KScS2 (R-3m) by HSE06 hybrid DFT -> calculated minimum direct band gap 3.71 eV
W5Os2Ir5 (P2/m, #10) by r2SCAN meta-GGA -> total magnetic moment per atom 0.00 μB per atom
Be2SnSiN4(0 1 0) surface (Pc, #7) by r2SCAN meta-GGA -> surface energy γ 1.95 J m⁻²
Ag2AlTe3 (Cc) by r2SCAN meta-GGA -> bulk modulus B 46 GPa
MgAlSbTe (Pca21, #29) by r²SCAN+rVV10 -> atomic volume 31.2 A^3/atom
Li8TaO6 (P-1, #2) by r2SCAN meta-GGA -> formation energy -2.19 eV atom⁻¹
WTeO6(11-20) surface (R-3, #148) by r2SCAN meta-GGA -> surface energy γ 1.17 J m⁻²
Mn5CuSb3 (P4/nmm) by r2SCAN meta-GGA -> Wulff-shape surface energy Σγ_hkl A_hkl/ΣA_hkl 0.62 J m⁻², area fraction of the dominant facet family in the Wulff shape 52 %, crystal elongation from the Wulff construction 1
Ga5O6N (P63mc) by r²SCAN+rVV10 -> bulk modulus B 163 GPa
LiGdHg30Se8S24 (Cm, #8) by r²SCAN+rVV10 -> ρ 7.57 g/cm^3, energy relative to competing phases 62 meV/atom, atomisation energy per atom 2.23 eV atom⁻¹
TlBiS2 (P63/mmc, #194), neutral bismuth-site vacancy (V_{Bi}), μ_Bi at the Bi-rich limit by r2SCAN meta-GGA -> E_form 2.83 eV
CsPa2P3 (P-3m1) by r2SCAN meta-GGA -> atomic volume 27.6 A^3/atom
ThTaN3 (Cmcm), (131) surface by r2SCAN meta-GGA -> surface energy γ 1.27 J m⁻²
ScInS3 (Pnma, #62) by r2SCAN meta-GGA -> modulus of elasticity in shear 14 GPa, Young modulus 36 GPa
Tl2WO4 (P212121), (010) surface by r²SCAN+rVV10 -> surface energy γ 0.35 J m⁻²
PdGa20Sn4O40 (C2/m) by r²SCANh -> total magnetic moment per atom 0.00 μB per atom
HfAs2 (P4/nmm, #129), hydrogen interstitial (H_{i}) by r2SCAN meta-GGA (remark: in a cell of 12 atoms) -> binding energy Eb of one inserted H atom -0.79 eV, ΔV on adding one H atom 4.5 Å3
tolovkite (IrSbS) (P213, #198) by the study of doping limits (r²SCAN+rVV10, against HSE06's band edges) -> p-type doping limit above the VBM -0.44 eV, n-type doping limit (E_CBM − EF) -0.30 eV, larger of the n-type and p-type doping limits -0.30 eV
Mg3ZnTe4 (P3m1) by r²SCAN+rVV10 -> atomic volume 27.1 A^3/atom
CaSnTe2(0001) surface (P-3m1, #164), alternative termination by r²SCAN+rVV10 (remark: may be polar) -> surface energy γ 1.32 J m⁻²
Pr3Al3V2O12 (Ia-3d, #230) by r2SCAN meta-GGA (remark: 4f moments left out; the magnetic order is undecided) -> total magnetic moment per atom 0.20 μB per atom
AlSb3 (P63mc), (21-30) surface by r²SCAN+rVV10 -> surface energy γ 0.26 J m⁻²
Bi2Ge2S5 (P-3m1, #164) by vdW-DF3-opt2 -> total magnetic moment per atom 0.00 μB per atom
Sc5CN4 (I4/m, #87) by r2SCAN meta-GGA -> total magnetic moment per atom 0.00 μB per atom
schafarzikite-type MgSb2O4 by r2SCAN meta-GGA -> formation energy -1.91 eV atom⁻¹
Mn5Ge3(10-12) surface (P63/mcm, #193) by r2SCAN meta-GGA -> workfunction 4.33 eV
Ba2C6O (P-3m1, #164) by r2SCAN meta-GGA -> total magnetic moment per atom 0.00 μB per atom
Sc2Ti6TaN9 (P-31m, #162) by r2SCAN meta-GGA -> total magnetic moment per atom 0.00 μB per atom
TaNbO5 (I41md) by HSE06 hybrid DFT -> calculated Eg 3.10 eV
SmCo2RuB2 (Cmmm, #65) by r2SCAN meta-GGA -> modulus of elasticity in shear 119 GPa, Young modulus 299 GPa
Na2ScSbSe4 (R-3m, #166) by r²SCAN+rVV10 -> total magnetic moment per atom 0.00 μB per atom
HfMo7(1 0 0) surface (C2/m, #12) by r2SCAN meta-GGA -> surface energy γ 3.00 J m⁻²